Simulation summary

substitutional Ti on the Mo site with an adjacent H adatom in freestanding single-layer 2H-MoS2 was studied in HSE (remark: the same atoms are lower as another defect; such sites, shapes and spins missed their lab check), where its nearest-neighbor Ti–S distance in charge state +1 equals 2.38 Å, its Ti Bader charge, charge state +1 equals 1.70 e, its nearest-neighbor H–S distance in charge state +1 equals 1.35 Å, its H atom height h relative to the outer atomic plane of the sheet at charge +1 equals 1.23 Å, its H Bader charge, charge state +1 equals 0.09 e and its N_↑ − N_↓ (q = 0) equals 1 μB.